{"formula": "Si(100)-(2×1):H with one H per dimer atom", "case": "etch step (*Si)SiBr3 + Br2(g) → *SiBr + SiBr4(g) (Br2 breaking the last Si-Si back bond; once the site has reacted with 2 HBr), A_cell = 1.18 nm²", "xc": "r2SCAN+rVV10", "zero-point correction to the adsorption energy before reaction [eV]": 0.01}